First-principles data

| Formula | Case | Theory | ¹⁴N nuclear quadrupole coupling constant [MHz] | Atomic spin population (Voronoi partitioning) [electrons] |
|---|---|---|---|---|
| beta-trisilicon tetranitride | Ta_i center, charge 0, spin 1/2, about S6 symmetry, nucleus: N with 3 Si at 1.72 to 1.74 Å, 3.34 Å from the atom with the most spin, mean of 6 alike | r2SCAN on HSE06 geometries | -2.28 | 0.021 |